Calculated properties

Within LAK ΔSCF on r²SCAN geometries, a Ta atom (bonded to 5 O at 1.94 to 2.23 Å and 1 N at 2.01 Å; 2.1 Å into the amorphous Ta2O5 from the electrode's outer plane) in a stack of TiN(001)/a-Ta$_{2}$O$_{5}$/TiN(001) MIM structure (remark: atoms' shifts narrowly missed their lab check; one small model of the interface; a final state screened by an electron from the metal, up to 1 eV under the poorly screened one; the oxide's binding energies are probably too high) is found to have a difference of the Ta 4f binding energy from that of gaseous TaF5 (the solid's counted from the Fermi level, and the gas's from the vacuum level) of -10.62 eV. Within LAK ΔSCF on r²SCAN geometries, a Ta atom (bonded to 5 N at 2.18 to 2.30 Å, 1 O at 2.41 Å and 1 Ta at 2.81 Å; in the electrode's outer plane) in a stack of amorphous Al2O3 between TaN(001) electrodes (remark: atoms' shifts narrowly missed their lab check; one small model of the interface; the stack has a lower, rebuilt form) is found to have a difference of the Ta 4f binding energy from that of gaseous TaF5 (the solid's counted from the Fermi level, and the gas's from the vacuum level) of -11.74 eV and a core-level Ta 4f binding-energy shift (relative to the mean line inside the electrode) of -0.06 eV.